An Au atom occupying a Pt lattice site in Ag2 Cu3 Pt1 [#8] (1 out of 9) was studied in r2SCAN+SOC, where its density of states within about 0.4 eV of the Fermi level equals 0.318 states/eV per atom.
ordered PdIn0.5Al0.5 [#123] was studied in PET-OMat-S (machine-learned potential) (remark: without LO-TO splitting), where its highest zone-center phonon frequency equals 266 cm-1.
S8 Ta1 W3 [#44] was studied in BEEF-vdW, where its density of states within about 0.4 eV of the Fermi level equals 0.243 states/eV per atom.
Within HSE, the (100) Cu3 Ge2 Sr1 surface [#12] (film 21.3 angstroms in thickness) is found to have a density of states within about 0.2 eV of the Fermi level of 0.374 states/eV per atom.
A neutral vacant Cl site (next to 5 Li) in Cl8 Cr1 Li5 [#65] (28-atom simulation cell) was studied in MS1, where its net spin moment of the cell equals 7 μB and its largest spin moment on one atom equals 3.336 μB.
Within GGA-PBEsol, Al4 Ge2 La3 [#12] is found to have a formation energy of -0.64 eV/atom.
A neutral H interstitial in Cs3SO4F [P-43m] (36-atom cell, from the pure elements) was studied in WC (remark: doubtful: it includes the strain energy of another functional's geometry), where its formation energy equals 2.29 eV.
Within MACE-MPA-0 (machine-learned potential), K3 O9 Sc1 Ta2 [#164] is found to have a shear modulus (Hill average) of 69.20 GPa, a Young's modulus (Hill average) of 175.2 GPa, an elastic constant C11 of 214.4 GPa, an elastic constant C12 of 77.05 GPa, an elastic constant C13 of 85.28 GPa and an elastic constant C33 of 200.5 GPa.
A neutral Ni self-interstitial in Au1 In1 Ni2 Sb1 [#156] (45-atom supercell, elemental reference states) was studied in OFR2 (remark: doubtful: it includes the strain energy of another functional's geometry), where its formation energy equals 0.13 eV.
A neutral In vacancy (site 1 of 3) in In3Ga5P6As2 [R3m] (48-atom cell) was studied in r²SCAN, where its mean outward shift of the defect site's first shell of neighbours equals -0.346 Å and its largest shift of a host atom equals 0.355 Å.
Neutral antisite Cd on the Te sublattice (site 3 of 3) in ordered Cd0.5Hg0.5S0.5Te0.5 [#156] (36-atom simulation cell) was studied in HSE, where its calculated widest gap near the Fermi level equals 0.389 eV, its calculated gap between filled and empty levels equals 0.389 eV, its net spin moment of the cell equals 0.000 μB and its largest spin moment on one atom equals 0.000 μB.
A P atom occupying a S lattice site (site 1 of 4) in Mo1 Nb2 S8 V1 [#44] (1 out of 16) was studied in rVV10, where its density of states within about 0.4 eV of the Fermi level equals 0.657 states/eV per atom.
Mo substituting for Ti (site 3 of 4) in Ti4Nb3VN8 [Cm] (1 in 12) was studied in PET-OMat-S (machine-learned potential), where its substitution energy equals 3.11 eV.
Within GGA-PBEsol, the (11-20) NiAs-type AlP surface [#194] (film 7.2 angstroms in thickness) is found to have a density of states within about 0.4 eV of the Fermi level of 0.241 states/eV per atom.
the (010) Au3 Bi1 In1 Sb1 surface [#11] (film 4.1 angstroms in thickness) was studied in AM05, where its work function equals 4.16 eV.
Ag2 Cd1 Ge1 S2 Te2 [#5] was studied in revPBE0, where its calculated band gap equals 2.01 eV.